compound  symmetry  functional  remark  result
Sc3Co2Zn  P4/mmm  MACE-MPA-0 (machine-learned potential)  -  G$_{Hill}$ 47.00 GPa; aggregate Young's modulus Y (VRH) 120.4 GPa; C11 171.7 GPa; C12 50.61 GPa; C13 63.75 GPa; C33 128.9 GPa
Mo$_2$IrPt$_5$  Amm2  MACE-MPA-0 (machine-learned potential)  -  G$_{Hill}$ 118.2 GPa; aggregate Young's modulus Y (VRH) 311.5 GPa; largest normal-mode wavenumber at the simulation cell's Brillouin-zone center 178.7 cm-1; mixing enthalpy with respect to P63/mmc MoIr$_3$ and P63/mmc MoPt$_3$ 28.39 meV atom⁻¹; Hill-averaged Poisson ratio 0.318; polycrystalline longitudinal sound velocity 4.867 km/s
Hf$_3$TiZr$_4$O$_4$  P3m1  MACE-MPA-0 (machine-learned potential)  -  G$_{Hill}$ 73.39 GPa; aggregate Young's modulus Y (VRH) 194.2 GPa; C11 290.4 GPa; C12 134.3 GPa; C13 130.5 GPa; C33 272.6 GPa
CaSnSe$_2$  P4/mmm  PBEsol  -  G$_{Hill}$ 29.31 GPa; aggregate Young's modulus Y (VRH) 74.56 GPa; Hill-averaged Poisson ratio 0.272; polycrystalline longitudinal sound velocity 4.298 km/s; polycrystalline transverse sound velocity 2.406 km/s; Θ$_D$ (elastic) 269.2 K
LaAlTa$_2$O$_8$  Cm  PBEsol  -  G$_{Hill}$ 54.87 GPa; aggregate Young's modulus Y (VRH) 140.6 GPa; Hill-averaged Poisson ratio 0.281
RuFeAl$_2$  Fm$\bar{3}$m  PET-OMat-S (machine-learned potential)  -  G$_{Hill}$ 71.64 GPa; aggregate Young's modulus Y (VRH) 190.5 GPa; C11 234.8 GPa; C12 161.6 GPa; C44 112.0 GPa; Hill-averaged Poisson ratio 0.329
Na$_3$LiCu$_2$As$_2$  Pm  PBEsol  -  G$_{Hill}$ 19.27 GPa; aggregate Young's modulus Y (VRH) 48.79 GPa; mixing enthalpy with respect to Cmcm Na$_2$CuAs and Cmcm Li$_2$CuAs 21.66 meV atom⁻¹; Hill-averaged Poisson ratio 0.266; polycrystalline longitudinal sound velocity 4.009 km/s; polycrystalline transverse sound velocity 2.264 km/s
Cu$_4$MnTeSe$_3$  Cm  PET-OMat-S (machine-learned potential)  -  G$_{Hill}$ 19.12 GPa; aggregate Young's modulus Y (VRH) 51.74 GPa; largest normal-mode wavenumber at the simulation cell's Brillouin-zone center 229.3 cm-1; mixing enthalpy with respect to I$\bar{4}$2m Cu$_4$MnSe$_4$ and I$\bar{4}$2m Cu$_4$MnTe$_4$ 4.611 meV atom⁻¹; Hill-averaged Poisson ratio 0.353; polycrystalline longitudinal sound velocity 3.741 km/s
Pd$_2$InGa  P4/mmm  PET-MAD-S 1.6 (machine-learned potential)  -  G$_{Hill}$ 30.64 GPa; aggregate Young's modulus Y (VRH) 84.87 GPa; C11 141.8 GPa; C12 121.5 GPa; C13 106.2 GPa; C33 155.7 GPa
RbSrCl3  P4/mbm  r2SCAN  -  G$_{Hill}$ 10.02 GPa; aggregate Young's modulus Y (VRH) 26.24 GPa; C11 29.66 GPa; C12 20.85 GPa; C13 11.68 GPa; C33 63.35 GPa
GaAl$_4$As$_2$Sb$_3$  I$\bar{4}$m2  PET-OMat-S+D3(BJ) (machine-learned potential)  -  G$_{Hill}$ 31.70 GPa; aggregate Young's modulus Y (VRH) 80.71 GPa; C11 108.7 GPa; C12 25.34 GPa; C13 44.65 GPa; C33 86.41 GPa
Fr2KCl3  P-3m1  PET-MAD-S 1.6 (machine-learned potential)  -  G$_{Hill}$ 6.02 GPa; aggregate Young's modulus Y (VRH) 15.86 GPa; C11 21.31 GPa; C12 8.56 GPa; C13 11.66 GPa; C33 24.69 GPa
MgHfBi  P4/nmm  PET-OMat-S (machine-learned potential)  -  G$_{Hill}$ 22.88 GPa; aggregate Young's modulus Y (VRH) 60.94 GPa; C11 94.45 GPa; C12 66.89 GPa; C13 25.51 GPa; C33 119.5 GPa
Sr$_4$Se$_3$Te  Pmmm  PBEsol  -  G$_{Hill}$ 26.99 GPa; aggregate Young's modulus Y (VRH) 66.82 GPa; Hill-averaged Poisson ratio 0.238; polycrystalline longitudinal sound velocity 4.070 km/s; polycrystalline transverse sound velocity 2.387 km/s; Θ$_D$ (elastic) 249.9 K
Ag2BeSiSe4  I-4, #82  SevenNet-l3i5 (machine-learned potential)  -  G$_{Hill}$ 16.28 GPa; aggregate Young's modulus Y (VRH) 44.40 GPa; C11 77.13 GPa; C12 49.00 GPa; C13 45.48 GPa; C33 60.17 GPa
TiMo$_2$W$_3$PtAl  P1  MACE-MPA-0 (machine-learned potential)  -  G$_{Hill}$ 109.5 GPa; aggregate Young's modulus Y (VRH) 289.3 GPa; largest normal-mode wavenumber at the simulation cell's Brillouin-zone center 329.6 cm-1; mixing enthalpy with respect to Pmm2 TiMo$_5$PtAl and Pmm2 TiW$_5$PtAl -2.333 meV atom⁻¹; Hill-averaged Poisson ratio 0.321; polycrystalline longitudinal sound velocity 5.565 km/s
Mg2Hg3Zn2Te7  Cm  PET-OMAD-S (machine-learned potential)  -  G$_{Hill}$ 13.41 GPa; aggregate Young's modulus Y (VRH) 36.21 GPa; Hill-averaged Poisson ratio 0.350
Fe$_2$Pt$_3$Al  Cmmm  PET-OMat-S (machine-learned potential)  -  G$_{Hill}$ 79.35 GPa; aggregate Young's modulus Y (VRH) 202.1 GPa; Hill-averaged Poisson ratio 0.274; polycrystalline longitudinal sound velocity 4.238 km/s; polycrystalline transverse sound velocity 2.367 km/s; Θ$_D$ (elastic) 324.4 K
scandium(III) selenide  R$\bar{3}$m  SevenNet-0+D3(BJ) (machine-learned potential)  -  G$_{Hill}$ 17.38 GPa; aggregate Young's modulus Y (VRH) 45.19 GPa; C11 79.12 GPa; C12 24.11 GPa; C13 17.77 GPa; C33 64.12 GPa
Sc8Te3S5Se2  P1  MACE-MPA-0 (machine-learned potential)  -  G$_{Hill}$ 37.12 GPa; aggregate Young's modulus Y (VRH) 90.98 GPa; largest normal-mode wavenumber at the simulation cell's Brillouin-zone center 283.1 cm-1; mixing enthalpy with respect to C2/m Sc$_4$Te$_4$Se and C2/m Sc$_4$S$_4$Se 32.10 meV atom⁻¹; Hill-averaged Poisson ratio 0.226; polycrystalline longitudinal sound velocity 4.900 km/s
Ca$_2$Ni$_2$Zn  Immm  PET-OMat-S (machine-learned potential)  -  G$_{Hill}$ 29.68 GPa; aggregate Young's modulus Y (VRH) 76.58 GPa; Hill-averaged Poisson ratio 0.290; polycrystalline longitudinal sound velocity 4.701 km/s; polycrystalline transverse sound velocity 2.556 km/s; Θ$_D$ (elastic) 316.9 K
TiCu$_3$Ag$_5$  Imm2  PET-OMat-S (machine-learned potential)  -  G$_{Hill}$ 24.64 GPa; aggregate Young's modulus Y (VRH) 68.67 GPa; largest normal-mode wavenumber at the simulation cell's Brillouin-zone center 222.5 cm-1; mixing enthalpy with respect to I4/mmm TiCu$_8$ and I4/mmm TiAg$_8$ 83.35 meV atom⁻¹; Hill-averaged Poisson ratio 0.393; polycrystalline longitudinal sound velocity 3.922 km/s
LaSc$_2$AlO$_6$  R3  PBEsol  -  G$_{Hill}$ 88.66 GPa; aggregate Young's modulus Y (VRH) 227.7 GPa; C11 329.5 GPa; C12 130.5 GPa; C13 104.7 GPa; C33 258.2 GPa
Ba$_8$ZnHg$_3$As$_2$P$_6$  P1  SevenNet-0 (machine-learned potential)  doubtful: it relaxed to a cell whose proportions differ from the given one's by over 8%  G$_{Hill}$ 14.19 GPa; aggregate Young's modulus Y (VRH) 37.18 GPa; largest normal-mode wavenumber at the simulation cell's Brillouin-zone center 252.0 cm-1; mixing enthalpy with respect to P1 Ba$_4$Hg$_2$AsP$_3$ and P1 Ba$_4$Zn$_2$AsP$_3$ 0.119 meV atom⁻¹; Hill-averaged Poisson ratio 0.310; polycrystalline longitudinal sound velocity 3.100 km/s
Ba$_4$PoI$_4$  C2/m  PET-MAD-S 1.6 (machine-learned potential)  -  G$_{Hill}$ 6.73 GPa; aggregate Young's modulus Y (VRH) 17.71 GPa; Hill-averaged Poisson ratio 0.315; polycrystalline longitudinal sound velocity 2.248 km/s; polycrystalline transverse sound velocity 1.170 km/s; Θ$_D$ (elastic) 107.6 K
Ba$_2$La$_2$CoTe$_2$O$_{12}$  R$\bar{3}$  PBEsol  -  G$_{Hill}$ 43.90 GPa; aggregate Young's modulus Y (VRH) 115.8 GPa; C11 183.2 GPa; C12 104.8 GPa; C13 62.03 GPa; C33 151.6 GPa
HfTi$_7$S$_8$  P$\bar{6}$m2  PET-OMAD-S (machine-learned potential)  -  G$_{Hill}$ 106.5 GPa; aggregate Young's modulus Y (VRH) 255.8 GPa; C11 237.7 GPa; C12 69.23 GPa; C13 89.93 GPa; C33 329.9 GPa
NaAg5As2S8  Pm  PET-OMAD-S (machine-learned potential)  -  G$_{Hill}$ 12.11 GPa; aggregate Young's modulus Y (VRH) 33.46 GPa; largest normal-mode wavenumber at the simulation cell's Brillouin-zone center 391.3 cm-1; mixing enthalpy with respect to Pmn21 Ag$_3$AsS$_4$ and Pmn21 Na$_3$AsS$_4$ -4.173 meV atom⁻¹; Hill-averaged Poisson ratio 0.382; polycrystalline longitudinal sound velocity 3.757 km/s
Ag$_4$Al$_3$InSe$_8$  C2  PET-OMat-S (machine-learned potential)  -  G$_{Hill}$ 15.66 GPa; aggregate Young's modulus Y (VRH) 42.49 GPa; largest normal-mode wavenumber at the simulation cell's Brillouin-zone center 344.7 cm-1; mixing enthalpy with respect to I$\bar{4}$2d AgInSe$_2$ and I$\bar{4}$2d AgAlSe$_2$ 3.885 meV atom⁻¹; Hill-averaged Poisson ratio 0.357; polycrystalline longitudinal sound velocity 3.753 km/s
In$_4$GaAlSb$_6$  C2  MACE-MPA-0 (machine-learned potential)  -  G$_{Hill}$ 16.29 GPa; aggregate Young's modulus Y (VRH) 43.95 GPa; Hill-averaged Poisson ratio 0.349
CsRbCd$_2$SbAs  Imm2  MACE-MPA-0 (machine-learned potential)  -  G$_{Hill}$ 9.60 GPa; aggregate Young's modulus Y (VRH) 24.32 GPa; largest normal-mode wavenumber at the simulation cell's Brillouin-zone center 141.8 cm-1; mixing enthalpy with respect to P4mm CsRbCd$_2$Sb$_2$ and P4mm CsRbCd$_2$As$_2$ 5.568 meV atom⁻¹; Hill-averaged Poisson ratio 0.267; polycrystalline longitudinal sound velocity 2.453 km/s
YSc$_2$N$_3$  P2$_1$/m  MACE-MPA-0 (machine-learned potential)  -  G$_{Hill}$ 145.1 GPa; aggregate Young's modulus Y (VRH) 345.7 GPa; Hill-averaged Poisson ratio 0.191; polycrystalline longitudinal sound velocity 8.873 km/s; polycrystalline transverse sound velocity 5.484 km/s; Θ$_D$ (elastic) 772.5 K